DFT results

Task: estimate the LAK ΔSCF on r2SCAN geometries result for an O atom (neighbours Zn at 1.95 Å (which has 4 O), Zn at 2.03 Å (4 O), Zn at 2.08 Å (3 O), In at 2.21 Å (5 O); 2.55 Å from the defect) at interstitial H (charge -1; as H on metal; nearest metals Zn at 1.7 Å, Zn at 1.8 Å, Zn at 2.7 Å, Zn at 3.1 Å and Zn at 3.2 Å) in amorphous mixed oxide of indium, gallium and zinc in the atomic proportions 5:1:6 (remark: not checked against measurements; a learned potential made the glass; usually not the lowest form at this charge; without the cell's charged background, about 0.2 eV higher per unit of positive charge).
Answer: ΔBE(O 1s) relative to the O mean in the defect-free film -0.33 eV

Task: estimate the ωB97M-V//ωB97X-D3(BJ) result for the gas-phase dissociation SiH2(NMe2)⁺ → SiH2 + NMe2⁺ (remark: not checked against measurements; a ground state's spin is unsure; the ion is taken intact, though it has a lower isomer).
Answer: dissociation energy at 0 K 5.48 eV

Task: estimate the PBE0-D3(BJ)//ωB97X-D3(BJ) result for the gas-phase dissociative ionization e⁻ + Si(iBu)Cl3 → Si(iBu)Cl2 + Cl⁺ + 2 e⁻ (remark: not checked against measurements).
Answer: thermodynamic energy threshold E_thr at 0 K 17.62 eV

Task: estimate the r2SCAN+rVV10 result for SiH3(NMe2) adsorbed on bare monoclinic HfO2(-111) (undissociated, 0.76 molecules/nm²).
Answer: substrate deformation energy E_def,sub 1.71 eV, adsorbate contribution to the deformation energy 2.52 eV, interaction energy between the distorted adsorbate and distorted surface -6.10 eV and non-local van der Waals contribution to the adsorption energy -0.54 eV

Q: What does ωB97X-D3(BJ) give for gaseous Hf(NMe2)3(OiPr)⁻ (doublet, anion of: tris(dimethylamido)(isopropoxo)hafnium) (remark: the ion is at best metastable)?
A: The E_ZPE is 9.277 eV.

Q: What does PBEsol on HSE06 geometries give for interstitial Au (Au_i) in low quartz (SiO2) (charge 0, spin 1/2, about C1 symmetry, nucleus: O with 2 Si at 1.61 to 1.62 Å, 3.1 Å from the atom with the most spin) (remark: this charge is never the stable one)?
A: The isotropic hyperfine parameter a for ¹⁷O is -9.74 MHz, the uniaxial hyperfine constant b of the oxygen-17 nucleus (A∥ = a + 2b) is -1.96 MHz, the ¹⁷O NQCC is -5.23 MHz and the spin density integrated over the atom's Voronoi cell is 0.019 electrons.

Q: What does r2SCAN give for polar o-HfO2 co-doped with cation-site Nb (6.25%) and anion-site N (3.12%) (cell and ions relaxed to zero stress, single Hf30Nb2O62N2 SQS cell) (remark: not checked against measurements)?
A: The ε∞ (mean) is 4.92.

Task: estimate the PBEsol (partly with r2SCAN force constants) + T-matrix and Boltzmann transport result for a Co substitutional (Co_C) in cubic C (space group Fd-3m, no. 227) (1×10²⁰ cm⁻³ of defects in the +1 charge state, neglecting phonon-carrier scattering) (remark: the same calculation in r2SCAN missed its lab check on dopants that give free carriers; from a small supercell, whose images affect the defect strongly).
Answer: lattice thermal conductivity at 300 K with defect scattering from the mass difference only 665 W/m-K and phonon thermal conductivity at 300 K with defect-induced force-constant changes but no mass difference 987 W/m-K

Q: What does G0W0@r2SCAN + r2SCAN relaxation energies give for Ni on Ge's site in GeSi3 (space group P-4m2) (an ordered alloy) (remark: less sure for a partly filled d or f shell; not converged with the cell's size; not checked against measurements)?
A: The acceptor ionization energy (0/1-) is 0.74 eV.

Q: What does r2SCAN+rVV10 give for a surface O atom (bonded to 3 Mo, and to Al of the adsorbate; 0.2 Å above the adsorbate-free surface's top heavy atom; one of 2 alike) beside reacted AlMe3 (split into C2H6Al (on O) and CH3 (on Mo)) on Mo(110) with one threefold-site O atom per two top-layer Mo atoms (2×1 periodicity) (θ = 0.89 nm⁻²) (remark: other products may be lower)?
A: The smallest bonded O–Mo distance is 2.09 Å, the length of the longest oxygen–molybdenum bond is 2.20 Å and the O–Al bond length to the adsorbate is 1.88 Å.

Q: What does ωB97M-V//ωB97X-D3(BJ) give for the formation of the InH2(PH3)⁺/H⁻ ion pair in electron collisions with free InH3(PH3) molecules (remark: not checked against measurements)?
A: The thermodynamic energy threshold E_thr at 0 K is 8.18 eV.

Q: What does DD-PBE0 give for hydrogen interstitial (H_i) in amorphous In-Ga oxide with In:Ga = 1:2 (averaged over sites, EF = CBM, ½H2 reference) (remark: a learned potential made the glass; not checked against measurements)?
A: The formation energy at charge +1 is -0.08 eV and the E_form at charge -1 (only hydride sites included at charge -1) is 0.54 eV.

Q: What does r2SCAN+rVV10 give for the reaction Hf(NMe2)4 → Hf(NMe2)3* + NMe2* (Hf(NMe2)4 = tetrakis(dimethylamido)hafnium) at a full inhibitor layer of HCOOH (bound by HCOOH → CHO2* + ½ H2; 6.7 per nm²) on clean (111) surface of copper (1.48 nm² of surface per supercell) (remark: the inhibitors move aside, over an unknown barrier)?
A: The d(Hf–N) of the reacting pair at the TS is 3.29 Å and the d(N–Cu) of the reacting pair at the TS is 1.95 Å.

Q: What does r2SCAN+rVV10 give for hydroxylated rutile SnO2(110), with 4.7 terminal OH and 4.7 bridging OH per nm², after adsorbing 3.1 HCl per nm² (periodic surface cell, 1.29 nm² in area) (remark: sensitive to the slab's thickness)?
A: The ΔE_vac vs. the unmodified surface (referenced to the potential deep in the slab) is 0.47 eV.

Task: estimate the rev-vdW-DF2//r2SCAN+rVV10 result for the reaction [C6H15O3Si]* + HfI4 → I* + [C6H15O3Si]HfI3* at a full inhibitor layer of trimethoxy(propyl)silane (bound by Si(nPr)(OMe)3 → SiC6H15O3* + ½ H2; 1.9 per nm²) on clean (0001) surface of ruthenium (1.57 nm² of surface per supercell) (remark: not checked against measurements; other bonds change too).
Answer: reaction energy from the separated reactants to the adsorbed products -2.76 eV

Task: estimate the ωB97X-D3(BJ) result for gaseous NMe2Pr⁺ (doublet, cation of: N,N-dimethylpropylamine).
Answer: algebraically smallest Hirshfeld charge of an individual CH3 moiety 0.07 e, most positive Hirshfeld fragment charge of any CH3 unit 0.28 e, algebraically smallest Hirshfeld charge of an individual CH2 moiety 0.09 e, most positive Hirshfeld fragment charge of any CH2 unit 0.19 e, stockholder (Hirshfeld) charge on N 0.10 e and minimum Hirshfeld spin population on a single CH3 group 0.01

Task: estimate the r2SCAN-D4//ωB97X-D3(BJ) result for the gas-phase ligand exchange Rh(C2H4)2(acac) + Al(CH3)3 → Rh(C2H4)2(CH3) + Al(acac)(CH3)2 (acac: acetylacetonate) (remark: not checked against measurements).
Answer: ΔH of reaction at 298 K -89.0 kJ mol⁻¹

Task: estimate the ωB97X-D3(BJ) result for gaseous Ru(allyl)Cl(CO)2 (name: (allyl)dicarbonylchlororuthenium).
Answer: E_ZPE 2.479 eV

Q: What does r2SCAN give for interstitial Ge (Ge_i) in monoclinic InGaZnO4 (space group P2/m, no. 10) (ordered cations, minimum-energy point on the diffusion path) (remark: a rival form or path lies close; not checked against measurements)?
A: The P_min (q = +2, EF at VBM), lowest principal value of the elastic dipole tensor Pij (P > 0 for expansion) is 19.4 eV, the intermediate principal value of the elastic dipole tensor (positive = expansive) for charge state +2, Fermi level at the VBM is 21.9 eV and the elastic dipole tensor, max. principal value (q = +2, EF at VBM, > 0 for expansion) is 44.6 eV.

Task: estimate the ωB97X-D3(BJ) result for gaseous PO2(OH)⁺ (doublet, cation of: hydroxodioxophosphorus).
Answer: maximum spin population from Hirshfeld analysis on one lone oxygen atom attached to the central phosphorus atom 0.83 and Hirshfeld spin population of the OH ligand 0.02

Q: What does scalar-relativistic MP2 give for the isolated neutral Br–W diatomic system (collision: head-on, energy: CM frame, electronic state: lowest found) (remark: not checked against measurements; lacks spin-orbit coupling, which matters here)?
A: The minimum approach distance at an energy of 1 eV is 1.852 Å, the minimum approach distance at an energy of 3 eV is 1.782 Å, the minimum approach distance at an energy of 10 eV is 1.631 Å, the minimum approach distance at an energy of 30 eV is 1.427 Å and the minimum approach distance at an energy of 100 eV is 1.164 Å.

Q: What does PBEsol on HSE06 geometries give for C on O's site in β-Ga2O3 (space group C2/m) (charge +3, spin 1/2, on the O site with 3 Ga at a mean 1.91 Å, about C1 symmetry, nucleus: Ga with 4 O at 1.79 to 1.95 Å, 2.59 Å from the atom with the most spin) (remark: this charge is never the stable one; the isotropic part lacks core polarization)?
A: The isotropic hf interaction constant a of ⁶⁹Ga is 153 MHz and the dipolar hyperfine coupling T(⁶⁹Ga) (A∥ = A_iso + 2T) is 7.01 MHz.

Q: What does harmonic transition-state theory on optB88-vdW//rev-vdW-DF2 give for the reaction Al(C2H5)2(acac)* → Al(C2H5)(acac)* + C2H5* on Al-terminated RuAl(100) (acac: acetylacetonate) (remark: the same calculation in rev-vdW-DF2 missed its lab check on barriers)?
A: The log10 kf(200 °C) in s⁻¹ is 6.0, the log10 kf(300 °C) in s⁻¹ is 7.0, the log10 kf(400 °C) in s⁻¹ is 7.8, the log10(k_rev/s⁻¹) at 300 °C, per site at unit coverages is 5.6 and the log10 of the probability of reaction per surface impingement from the gas at 300 °C is 0.0.

Q: What does transition-state theory on rev-vdW-DF2//r2SCAN+rVV10 give for dimethylbis(methylcyclopentadienyl)hafnium adsorbed on a full inhibitor layer of acetic acid (bound by AcOH + NH2* → C2H3O2* + NH3; 4.3 per nm²) on amorphous Si3N4 film surface with NH2 and NH site densities of 4.3 and 4.3 nm⁻², respectively (1.16 nm² of surface per supercell) (remark: not checked against measurements; one patch of a glass that a learned potential made; the slab has a lower form; with estimated vibrations)?
A: The Arrhenius desorption activation energy of the intact molecule at 250 °C is 0.72 eV, the log10 of the rate constant for non-dissociative desorption in s⁻¹ at 150 °C is 9.8, the log10 of the rate constant for non-dissociative desorption in s⁻¹ at 250 °C is 11.4 and the log10 of the rate constant for non-dissociative desorption in s⁻¹ at 350 °C is 12.5.